Calculated properties

AlAg2Ba (space group P63/mmc) / r²SCAN / bare conduction-electron plasma energy Ep: 5.01 eV / minimum unscreened ħω_p over polarizations: 1.99 eV / lowest plasmon energy: 2.96 eV / optical transparency window width ΔE above the plasmon: 0.00 eV / negative of the ratio of the real to the imaginary part of the permittivity at 633 nm: 0.94 / solar energy absorption of an opaque layer: 36 %
Ac2CeN3 (space group Cmc21) / r2SCAN shifted to the HSE06 gap / calculated offset of the absorption onset above the band gap: 0.12 eV / photon energy hν at the 10 per micron onset of direct absorption: 1.50 eV / linear absorption coefficient (direct transitions, 589 nm): 15 per μm / ideal solar conversion efficiency of a 0.5 micron thick PV cell without phonon-assisted absorption: 28.5 %
AuZr3S (space group Cmcm) / r²SCAN / atomic volume: 20.2 Å^3/atom
Al2ZnTi3 (space group Cmmm) / r²SCAN / resistivity–mean free path product along the worst axis: 34.9 ×10⁻¹⁶ Ω m²
Rh2Zr2Hf3 (space group C2/m) / r²SCAN / imaginary part of the interband dielectric function at 3 eV: 13 / imaginary part of the interband dielectric function at 5 eV: 11
Au2YLa (space group P4/mmm) / r²SCAN / resistivity–mean free path product along the worst axis: 14.6 ×10⁻¹⁶ Ω m²
FrNO2 (space group P3121) / r²SCAN / ΔEf: -0.95 eV atom⁻¹
C10H8Br2Cl2CuN2 (space group P21/c) / r2SCAN+rVV10 / average Bader volume of N: 11.5 Å^3 / average Bader volume of H: 6.4 Å^3 / average Bader volume of Cu: 12.1 Å^3 / average Bader volume of C: 10.5 Å^3 / average Bader volume of Br: 35.0 Å^3 / average Bader volume of Cl: 33.6 Å^3